Computed values

We ran r2SCAN meta-GGA on Sc4SbTe3 (P63/mmc) and found that its shear modulus is 40 GPa and its Young's modulus (Y) is 100 GPa.

We ran r2SCAN+U on Nb8InCo7Sr16O48 (Fm-3m, cubic) and found that its shear modulus is 112 GPa and its Young's modulus (Y) is 278 GPa.

We ran r2SCAN meta-GGA on Al3Pd (P21/m, monoclinic) and found that its shear modulus is 41 GPa and its Young's modulus (Y) is 109 GPa.

When InZn2Zr (P4/mmm, tetragonal) is calculated with r2SCAN meta-GGA, the shear modulus is 65 GPa and the Young's modulus (Y) is 161 GPa.